DFT results

CdPb₂O₂Cl₂ (C2/m, no. 12) was studied in r2SCAN+rVV10, where its density ρ equals 6.99 g/cm3, its decomposition energy (negative if stable) equals -33 meV/atom and its atomisation energy per atom equals 3.70 eV atom⁻¹.
Within Boltzmann equation in PET-MAD, on a structure that the potential relaxed and DFT didn't, AgTaO3 (R-3c) (temperature: 300) is found to have a MLIP-BTE ⟨κ_lat⟩ at 300 K of 6.67 W/(m K), a BTE-calculated κ_latt in the direction of easiest heat flow at 300 K (ML interatomic potential) of 7.27 W/(m K), a MLIP-BTE phonon thermal conductivity at 300 K, minimised over all directions of 6.38 W/(m K), a MLIP-based Boltzmann-transport lattice thermal conductivity anisotropy (highest/lowest direction) at 300 K of 1.14, a mean lattice contribution to the thermal conductivity at 300 K with all elements monoisotopic (Boltzmann equation, machine-learnt potential) of 6.69 W/(m K) and a phonon ⟨Γ/ω⟩ at 300 K (MLIP, BTE) of 3.4 %.